Simulation summary

According to harmonic transition-state theory on RPBE//rev-vdW-DF2, the reaction NH3* + O* → NH2* + OH* on Al/Cu-terminated η2-CuAl(001) (axes b < c < a) (remark: a lower minimum lies just before the saddle) has a 200 °C forward rate constant per site at unit coverages, log10(k/s⁻¹) of 12.7, a 300 °C forward rate constant per site at unit coverages, log10(k/s⁻¹) of 12.5 and a 400 °C forward rate constant per site at unit coverages, log10(k/s⁻¹) of 12.4.

At the ωB97X-D3(BJ) level, the transition state of the gas-phase reaction Hf(MeCp)2(CH3)2 + Si(O)(OSiH3)2 → Hf(OSi(OSiH3)2(cyclo[C(CH3)CHCHCHCH]))(MeCp)(CH3)2 (singlet path; second reactant: a molecular model of a silanone, which is an Si=O; surface modeled: silica) shows a breaking Hf–C bond length of 2.50 Å, a Mayer bond order for the Hf-C bond being cleaved of 1.49, a forming Hf–O bond length of 2.27 Å, a Hf–O Mayer bond order (forming bond) of 0.36, a forming Si–C bond length of 2.82 Å and a Si–C Mayer bond order (forming bond) of 0.17.

According to HISS, Ga(Sb) in zincblende gallium(III) antimonide (spin state with total moment 0 μB for defect charge 0 and 1 μB for defect charge -1) (remark: the spin is unsure; such values missed their lab check) has an effective phonon energy at charge 0, 0/-1 configuration coordinate of 9 meV, an energy released on relaxing charge state -1 from the equilibrium geometry of charge state 0 to its own of 0.62 eV, a Huang–Rhys factor S for relaxation in charge state -1 from the geometry of charge state 0 of 39, an effective phonon energy at charge -1, 0/-1 configuration coordinate of 16 meV and a PL band width W(0 K) for electron capture by the 0 state of 0.20 eV.

According to RPBE//rev-vdW-DF2, Rh(EtCp)(chd) adsorbed on Rh(111) precovered with 7.6 O per nm² (1.57 nm² cell, chd: 1,3-cyclohexadiene) (remark: the same calculation in rev-vdW-DF2 missed its lab check on clean surfaces; the layer rearranges into a lower form than its reference; includes a transfer of charge that depends on the cell, and is probably overstated; the layer has a lower arrangement that the search missed; the search may have missed a lower arrangement of the layer) has an adsorbate binding energy (negative = attractive) of -0.02 eV.

At the PBEsol ΔSCF on r²SCAN+rVV10 geometries level, a C atom (bonded to N and 2 C, and to La of the surface) of intact adsorbed aniline on bare (0001)-oriented slab of hexagonal La2O3 (adsorbate coverage of 0.83 per nm²) (remark: its lab check passed, but had no case like this; a little less sure, as it converged slowly) shows a C 1s binding energy (referenced to the vacuum level of the adsorbate-free surface, calibrated to one measured line) of 290.94 eV.

At the r²SCAN on HSE06 geometries level, Ir(Ge) in argutite (germanium oxide) (charge 0, spin 1/2, about D2h symmetry) shows a net unpaired spin on all germanium atoms combined of -0.01 electrons, a net unpaired spin on all iridium atoms combined of 0.64 electrons and a net unpaired spin on all oxygen atoms combined of 0.36 electrons.

At the DFT (r2SCAN) level, decohesion between adjacent (100) planes in vanadium monocarbide [Fm-3m] (remark: this method missed its lab check; leaves out plastic flow and lattice trapping) shows a minimum Griffith mode-I fracture toughness over crack-front directions of 1.25 MPa m^0.5 and a highest mode-I Griffith critical stress intensity KG among all crack-front directions of 1.26 MPa m^0.5.

At the harmonic transition-state theory on RPBE//rev-vdW-DF2 level, cleavage of iodine from surface-bound AlI2, with AlI and I both staying adsorbed, on Ni2Al3(10-11) terminated by aluminum shows a log10(kf/s⁻¹) at 200 °C of 10.7, a log10(kf/s⁻¹) at 300 °C of 10.9, a log10(kf/s⁻¹) at 400 °C of 11.1 and a log10 kb (s⁻¹ per site, unit coverages) at 300 °C of 4.7.

At the DFT (r2SCAN) level, an Ir atom dissolved interstitially in amorphous MgAl2O4 (defect charge +1, ensemble average over cells) (remark: a learned potential made the glass) shows an atoms-in-molecules charge of Ir at the migration TS of 0.17 e, a saddle-point net spin moment for migration of 0.0 μB, an Ir nearest-neighbor distance at the top of the migration barrier of 2.03 Å and a glass strain energy at the top of the migration barrier of 3.44 eV.

According to harmonic transition-state theory on r²SCAN+rVV10//rev-vdW-DF2, the reaction CH3N(CH)CH2CH(CH3)O* + O* → CH3N(C)CH2CH(CH3)O* + OH* on the Ni(111) surface (remark: the same calculation in rev-vdW-DF2 missed its lab check on barriers; only an estimate, as no saddle converged) has a 200 °C forward rate constant per site at unit coverages, log10(k/s⁻¹) of 7.2, a 300 °C forward rate constant per site at unit coverages, log10(k/s⁻¹) of 8.4, a 400 °C forward rate constant per site at unit coverages, log10(k/s⁻¹) of 9.2 and a log10 kb (s⁻¹ per site, unit coverages) at 300 °C of 2.3.

At the hybrid DFT (HSE06) level, F(O)–B(Si) in hafnium orthosilicate [I41/amd] (charge +1, spin 1/2, about Cs symmetry, nucleus: O with 1 B at 1.35 Å and 2 Hf at 2.19 to 2.31 Å, 2.41 Å from the atom with the most spin, mean of 2 alike) shows a p-orbital spin population in the atom's PAW sphere of 0.063 electrons.

At the r²SCAN-D4//ωB97X-D3(BJ) level, the gas-phase abstraction GeCl2 + SiCl3 → GeCl + SiCl4 shows a H(products) − H(reactants) at 298 K of -34.4 kJ/mol.

At the hybrid DFT (HSE06) level, Zn(Si)–Se(Si) in elemental silicon-I (lowest-energy configuration for each charge state) (remark: a charge isn't stable at this strain) shows an Ev-referenced +1/0 charge-state transition energy at +2% biaxial strain in the (001) plane, most favourable orientation of -0.045 eV.

According to DD-PBE0, H at an interstitial site in amorphous In-Al oxide (In:Al = 2:1 at. ratio) (site-averaged value) (remark: a learned potential made the glass; not checked against measurements) has a thermodynamic transition level (+1/-1) below EC (only the hydride considered at q = -1) of -0.36 eV.

According to B3LYP-D4/C-PCM, the aqueous reaction Si(NHSiH3)2(NH2)-NHSiH3 + HF + HCl (Si–N cleavage, silicon nitride cluster model) (3 more waters included explicitly, 1 mol dm⁻³ etchant with its components already associated, proceeds associatively) (remark: this method missed its lab check; ωB97M-V's Si-N barriers are far below those from measured etch rates) has a ΔG at 25 °C from the lower to the upper of the two points defining the ωB97M-V barrier of 26.6 kJ/mol.

According to r²SCAN ΔSCF on r²SCAN+rVV10 geometries, a C atom (bonded to 3 H and C) of intact adsorbed HNEtMe on hydroxylated monoclinic HfO2 (-111) facet with 2.3 terminal OH and 2.3 μ-OH groups per nm² (adsorbate coverage of 0.76 per nm²) (remark: its lab check passed, but had no case like this) has a C 1s binding energy (referenced to the vacuum level of the adsorbate-free surface, calibrated to one measured line) of 289.96 eV.

At the HSE06 on r²SCAN geometries level, an In atom (bonded to 6 O; 3.43 Å from the defect) at interstitial H (charge -1; as a hydroxyl; nearest metals Ga at 2.4 Å, Ga at 2.6 Å, Ga at 2.6 Å, In at 2.7 Å and In at 3.4 Å) in indium gallium oxide (amorphous, 1 In per 1 Ga) (remark: such values missed their lab check, which had only other elements; a learned potential made the glass; metals trap two of the electrons, and in HSE06 such forms are almost never as stable as charge +1) shows a ¹¹⁵In NQCC (C_Q) of 135 MHz.

At the HISS level, a Si dangling bond (backed by three N) with added NH2 near the interface of Si3N4 on the polar faces of Al0.25Ga0.75N (1.0 Å into the amorphous Si3N4 from interface 2, the N face, (000-1), of Al0.25Ga0.75N against Si3N4) (remark: one site in one model; shallow levels aren't counted; a lower structure may be missing) shows a stable charge state q for EF anywhere in the Al0.25Ga0.75N band gap of 0.00 e.

According to DFT (r2SCAN), an In atom (with a share of the trapped electrons; neighbours O at 2.11, 2.18, 2.24, 2.33 and 2.38 Å; nearest metal Ga at 2.65 Å; 1.95 Å from the defect) at an O vacancy with one H 2.9 Å away (charge -1; as H on metal; the missing O was bonded to 2 In, 1 Ga and 1 Zn; the metals nearest to the vacant site are Ga at 1.6 Å, In at 1.9 Å, Zn at 2.3 Å, In at 2.3 Å and Zn at 3.0 Å) in amorphous 2:1:1 indium-gallium-zinc oxide (remark: a learned potential made the glass; it may ionize in a larger cell; metals trap two of the electrons, and in HSE06 such forms are almost never as stable as charge +1) has a number of s electrons gained within the atom's sphere on introducing the defect of 0.09.

According to rev-vdW-DF2//r²SCAN+rVV10, the reaction In(CH3)2* → InCH3* + CH3* (decomposition of an adsorbed fragment; the group's CH3 moves to a surface Al atom that is three or more bonds from its site, and its In atom bonds to a surface As atom that is two bonds from its site) at two bonded surface atoms (Al-CH3 and As-In(CH3)2) on otherwise clean (110)-oriented AlAs surface (1.36 nm² simulation cell) (remark: not checked against measurements) has a reaction energy, E(products) − E(reactants) of 0.02 eV and a ΔE_rxn, product at the best site found of -0.38 eV.

At the r²SCAN molecular dynamics level, the recoil ejection of SiF2 from the surface of non-crystalline SiO2 with OH, rearranged, then with added HF at an areal density of 2.8 nm⁻² (SiF2 with 2 Si-O bonds to the surface given 20.83 eV of translational energy straight out along the normal, its Si starting 3.09 Å under the highest atom, single run in a 1.45 nm² cell at 0 K) (remark: a learned potential made the glass) shows a polar emission angle of SiF2O on clearing the surface of 70 °, an in-plane translational energy of SiF2O on leaving the surface of 1.24 eV, a rotation-vibration kinetic energy of the SiF2O fragment as it breaks free of the surface of 2.25 eV, an Ek(slab) when the SiF2O gets clear of the surface of 4.12 eV and a maximum slab-atom displacement d_max as the SiF2O clears the surface of 1.30 Å.

According to PBEsol on HSE06 geometries, Te(O) in monoclinic gallia (charge +1, spin 1/2, on the O site with 3 Ga at a mean 1.91 Å, about Cs symmetry, nucleus: Ga with 3 O at 1.82 to 1.83 Å and 1 Te at 2.51 Å, 2.51 Å from the atom with the most spin) (remark: this charge is never the stable one; the isotropic part lacks core polarization) has an A_iso(⁶⁹Ga) of -24.1 MHz and a dipolar hyperfine coupling T(⁶⁹Ga) (A∥ = A_iso + 2T) of -0.45 MHz.

At the HSE06 on r²SCAN geometries level, an H atom (of a hydroxyl; nearest O at 1.041 and 1.43 Å; its O has Zn at 2.09 Å (which has 4 O), In at 2.13 Å (5 O), Zn at 2.22 Å (5 O)) at interstitial H (charge -1; as a hydroxyl; nearest metals Zn at 2.4 Å, Ga at 2.5 Å, In at 2.6 Å, Zn at 2.7 Å and Zn at 2.7 Å) in amorphous 1:4:1 indium-gallium-zinc oxide (remark: such values missed their lab check, which had only other elements; a learned potential made the glass; it may ionize in a larger cell; metals trap two of the electrons, and in HSE06 such forms are almost never as stable as charge +1) shows a ²H quadrupolar coupling constant (C_Q) of 0.116 MHz and an electric-field-gradient (EFG) asymmetry η of 0.08.

According to DFT (r2SCAN), a Zn atom (bonded to 4 O; 3.42 Å from the defect) at an O vacancy holding two H (charge +2; as one H on metal and a hydroxyl; the missing O was bonded to 1 In and 3 Zn; nearest metals In at 1.9 Å, Zn at 2.2 Å, Zn at 2.2 Å, Zn at 2.3 Å and In at 3.3 Å) in amorphous In-Zn oxide (In:Zn = 1:3) (remark: such values missed their lab check; a learned potential made the glass) has a ⁶⁷Zn quadrupole coupling C_Q (eQV_zz/h) of 15.2 MHz and an electric-field-gradient (EFG) asymmetry η of 0.42.

According to DFT (r2SCAN), a Zn atom (bonded to 4 O; 3.92 Å from the defect) at an O vacancy with one H 3.9 Å away (charge -1; as H on metal; the missing O was bonded to 1 In, 2 Ga and 1 Zn; the metals nearest to the vacant site are Zn at 1.5 Å, Ga at 1.8 Å, Ga at 2.1 Å, Zn at 2.6 Å and In at 3.6 Å) in amorphous In-Ga-Zn oxide (In:Ga:Zn = 2:3:1) (remark: not checked against measurements; a learned potential made the glass; metals trap two of the electrons, and in HSE06 such forms are almost never as stable as charge +1; without the cell's charged background, about 0.2 eV higher per unit of positive charge; with the core hole its sign may differ) has an initial-state contribution to the Zn 1s binding energy shift from the average over Zn atoms in the defect-free film of -0.06 eV and a change in the atom's initial-state Zn 1s binding energy on introducing the defect of -0.23 eV.

At the r²SCAN molecular dynamics level, the Mo PKA in molybdenum(IV) sulfide (2H, bonded to 6 S, 150 atoms at 0 K, r2SCAN+rVV10 lattice, kick [-1 0.52 0.48 0.11], 36° off bond, 0.9 Å impact parameter with the Mo atom 3.0 Å ahead) shows a max. KE of any other atom (E_PKA = 6.91 eV) of 1.3 eV, a max. KE of any other atom (E_PKA = 11.9 eV) of 2.5 eV, a max. KE of any other atom (E_PKA = 17.2 eV) of 3.6 eV, a max. KE of any other atom (E_PKA = 20.6 eV) of 4.4 eV, a max. KE of any other atom (E_PKA = 24.8 eV) of 5.3 eV and a max. KE of any other atom (E_PKA = 29.7 eV) of 6.9 eV.

At the r²SCAN with a full core hole level, an O atom (neighbours Zn at 1.90 Å (which has 3 O), Zn at 1.95 Å (4 O), Zn at 1.98 Å (4 O), Zn at 2.09 Å (4 O); 2.61 Å from the defect) at an O vacancy (charge +2; the missing O was bonded to 2 In and 2 Zn; nearest metals Zn at 2.1 Å, In at 2.2 Å, In at 2.6 Å, Zn at 2.8 Å and Zn at 3.1 Å) in amorphous 5:1:6 indium-gallium-zinc oxide (remark: such values missed their lab check; a learned potential made the glass) shows a ΔE_onset (O K-edge XAS, relative to the same atom without the defect) of -0.09 eV and a shift in the center of gravity of the O K-edge absorption relative to the same atom without the defect of -0.09 eV.

At the HSE06-D3(BJ)//r²SCAN+rVV10 level, the etch step HBr(g) → Br (on 1 In) + H (on 1 As) (HBr splitting its H-Br bond, starting over In and As) on bare (110) surface of In0.5Ga0.5As (lateral cell size: 1.46 nm²) (remark: not checked against measurements; the alloy is an ordered stand-in) shows an E_ads of the reactant (negative if bound) of -0.49 eV, a relative energy of the product (separated reactants = 0) of -1.43 eV and a reaction energy of the same dissociation, from separated reactants to the lowest product found (bonding may differ from the equation) of -1.56 eV.

At the RPBE//r²SCAN+rVV10 level, the removal of one surface atom as TiF4(g) on reconstructed SrO-terminated tetragonal SrTiO3(001) after hydroxylation, with bridging OH on two Sr and lattice OH, in which 6.6 OH per nm² have been replaced by F (in-plane supercell area: 1.21 nm2) (remark: not checked against measurements; an upper bound) shows a lowest-energy removal cost among the sites examined, any ligands taken off the surface of 6.50 eV.

According to r²SCAN+rVV10, Sc-substituted ZnO in the zinc blende structure, 8.33% of cation sites, charge-balanced by empty cation sites (4.17% of cation sites) (zero external stress, random alloy modelled by one Zn42Sc4O48 SQS) has an ECN(Sc) of 4.1, a mean bond length around Sc of 2.011 Å, an ECN(Zn) of 4.0, a mean bond length around Zn of 1.964 Å, an ECN(O) of 3.8 and a mean bond length around O of 1.967 Å.

According to hybrid DFT (HSE06), N_O point defect close to the interface of amorphous SiO2 on amorphous InGaZnO4 (3.0 Å into the amorphous InGaZnO4 from interface 1, at a site bonded to 1 Ga + 1 In + 2 Zn, Fermi level at the VBM of amorphous InGaZnO4, against N2 molecules and O2 molecules) (remark: one site in one model; includes a wider rearrangement of the stack; not converged with the cell's size; not checked against measurements) has an E_f (q = +2) of 1.11 eV.

According to DFT (PBEsol), interstitial N at the Σ5 (310)[001] symmetric tilt grain boundary in bcc Mo (nitrogen at an areal density of one atom per 0.31 nm² of interface, tensile loading normal to the interface at 0 K, no transverse strain allowed, 52-site bicrystal with a minimum width of 5.2 Å and interfaces 13 Å apart) (remark: not checked against measurements) has a last normal stress before it first gives way of 19.2 GPa.